Computed values

PET-MAD-S 1.6 (machine-learned potential) predicts that the As_Si defect in tetragonal diplatinum silicide (site fraction 1/8) (remark: doubtful) has an energy of substitution of 2.01 eV.
DFT-r2SCAN predicts that the Ga_Al defect in AlRe3 [Cmcm] (site fraction 1/6) has an energy of substitution of 0.32 eV.